Simulation summary

Within RPBE, the impurity-diffusion jump of one aluminum atom into a neighboring tantalum vacancy in cubic elemental tantalum (Ta) (space group Im3̄m, cubic) (2.86 Å hop along (0.5, 0.5, 0.5) in fractional coordinates) (remark: not checked against measurements) is found to have an energy barrier E_b of 0.59 eV.